According to DFT (r2SCAN), a neutral Sr-site vacancy (17-fold site) in Sr₃Ag₈In₃ (C2/m) (pure-element reservoirs, 28-atom supercell) has an energy of formation of 2.8 eV. At the DFT (PBEsol) level, a neutral Zr-on-Al antisite (next to 9 Al, 4 Cu and 1 Zr) in ZrCu5Al7 (C2) (26-atom cell, from the pure elements) shows an energy of formation of 0.7 eV. At the rev-vdW-DF2 level, a neutral Se-on-Pt antisite (site 4 of 4) in Pt4SSe5Te2 (P1) (24-atom cell, from the pure elements) (remark: doubtful: it includes the strain energy of another functional's geometry) shows an energy of formation of 1.5 eV. According to DFT (r2SCAN), a neutral Mg interstitial in MgPtSn (F4̄3m) (pure-element reservoirs, 24-atom supercell) has an energy of formation of -0.2 eV. According to DFT (r2SCAN), a neutral F interstitial in CsRbTeF₆ (P3) (pure-element reservoirs, 27-atom supercell) has an energy of formation of -1.0 eV. According to DFT (r2SCAN), a neutral Mo-site vacancy in TaW₂Mo (F4̄3m) (pure-element reservoirs, 32-atom supercell) has an energy of formation of 3.9 eV. According to HSE06+D3(BJ), a neutral Se-site vacancy (site 3 of 7) in TiPt₃SSe₇ (Cm) (pure-element reservoirs, 24-atom supercell) (remark: doubtful: it includes the strain energy of another functional's geometry) has an energy of formation of 2.5 eV. According to r2SCAN+D4, a neutral Ca-site vacancy in CaLaAgSe₃ (P2₁/m) (pure-element reservoirs, 24-atom supercell) (remark: doubtful: it includes the strain energy of another functional's geometry) has an energy of formation of 6.1 eV. According to DFT (PBEsol), neutral H in an interstitial position in Sr₂RuRhO₆ (R3̄) (pure-element reservoirs, 30-atom supercell) has an energy of formation of 0.0 eV. At the DFT (PBEsol) level, a neutral Y vacancy in BaYF5 (P4/mmm) (28-atom cell, from the pure elements) shows an energy of formation of 19.1 eV. According to DFT (PBEsol), a neutral Ga-on-Al antisite (13-fold site) in RuGa2Al6 (P31m) (27-atom cell, from the pure elements) has an energy of formation of 0.1 eV. At the r2SCAN+D3(BJ) level, a neutral Sr-site vacancy (23-fold site) in Sr₃VSi₂O₈ (P3̄m1) (pure-element reservoirs, 42-atom supercell) (remark: doubtful: it includes the strain energy of another functional's geometry) shows an energy of formation of 3.8 eV. At the WC level, a neutral Ga interstitial in GaAl2P2As (Cm) (36-atom cell, from the pure elements) (remark: doubtful: it includes the strain energy of another functional's geometry) shows an energy of formation of 3.0 eV. At the hybrid DFT (HSE06) level, a neutral Sc-site vacancy in Sc₃TlB (Pm3̄m) (pure-element reservoirs, 35-atom supercell) (remark: doubtful: it includes the strain energy of another functional's geometry) shows an energy of formation of 4.2 eV. According to DFT (PBEsol), neutral Zn on the Cd site (site 3 of 5) in Cd₅Zn₂S₆Se (R3m) (pure-element reservoirs, 42-atom supercell) has an energy of formation of -0.3 eV. At the PBEsol+D3 level, neutral Se on the Te site in a sheet of CuBiSeTe (pure-element reservoirs, 32-atom supercell) (remark: doubtful: it includes the strain energy of another functional's geometry) shows an energy of formation of -0.2 eV. At the MACE-MPA-0 (machine-learned potential) level, a neutral Ca-site vacancy (site 1 of 2) in Ca₃CrN₃ (Cmcm) (pure-element reservoirs, 28-atom supercell) shows an energy of formation of 1.3 eV. According to DFT (PBEsol), a neutral Mg-site vacancy (13-fold site) in Mg₆CuGa₂ (P6̄2m) (pure-element reservoirs, 27-atom supercell) has an energy of formation of 0.9 eV. According to rVV10, a neutral Li interstitial in ZrSnS3Te (P3m1) (24-atom cell, from the pure elements) has an energy of formation of -1.6 eV. According to SOGGA, a neutral Cs-site vacancy (16-fold site) in Cs₂Li₄AsSb (Pmm2) (pure-element reservoirs, 32-atom supercell) has an energy of formation of 1.7 eV. At the DFT (r2SCAN) level, a neutral C-site vacancy (site 1 of 2) in Zr₆C₃N₂ (C2/m) (pure-element reservoirs, 33-atom supercell) shows an energy of formation of 3.0 eV. At the LAK level, a neutral Y-site vacancy (next to 3 S and 3 Se) in Y₃SeS₂ (P3̄m1) (pure-element reservoirs, 24-atom supercell) (remark: doubtful: it includes the strain energy of another functional's geometry) shows an energy of formation of -0.1 eV. According to SCAN+rVV10, a neutral Te-site vacancy (site 5 of 8) in Sn₂BiSb₃Te₈ (Cm) (pure-element reservoirs, 42-atom supercell) has an energy of formation of 1.6 eV. At the hybrid DFT (HSE06) level, a neutral Pd-site vacancy in PdCuAl₂ (P4/mmm) (pure-element reservoirs, 32-atom supercell) (remark: doubtful: it includes the strain energy of another functional's geometry) shows an energy of formation of 2.2 eV.